MnNi5Sb (space group P4/mmm, tetragonal) by r2SCAN meta-GGA => Mn–Ni nearest-neighbor distance 2.50 Å, nearest-neighbour Ni–Ni distance 2.50 Å, Ni–Sb nearest-neighbor distance 2.56 Å
Rb3KNa2Br6 (space group C2/m, monoclinic) by r²SCAN+rVV10 => formation energy per atom -1.89 eV/atom
Nb6FePd (space group I4/mmm) by r2SCAN meta-GGA => Fe-site Vzz -3.47 ×10²¹ V/m², EFG asymmetry parameter η at the Fe site 0.00
Mg3ZnPo4 (space group P-43m) by r²SCAN+rVV10 => electron band mass 0.10 mₑ